With r2SCAN+rVV10, we obtain for the (110) face of titanium niobium tin hydride TiNb₂SnH₂ (#40) an electron work function of 3.96 eV.

With r2SCAN meta-GGA, we obtain for Tl₃PO₄ (#173) an elongation of the Wulff shape of 1.85, a flatness of the crystal's equilibrium form of 1, a weighted surface energy of the Wulff shape of 0.20 J/m2, a nanoparticle formation energy (size 5 nm) of -1.646 eV atom⁻¹ and a sphericity of the Wulff shape of 0.88.

Calculations on SrLu2O4 (Fd-3m) with r2SCAN meta-GGA yield an enthalpy of formation of -3.59 eV atom⁻¹.

With VASP (PBEsol), we obtain for GaAs doped to 10^16.4 cm⁻³ with carbon and heat-treated at 400 °C following growth at 600 °C in 10^−1 bar of hydrogen with the anion chemical potential a fraction 0.38 of the way from the anion-poor to the anion-rich limit a common logarithm of the number of holes per cubic centimeter of 16.60, a log10 of the solubility limit in cm⁻³ of 11.65 and a supersaturation of the dopant of 0.825 eV.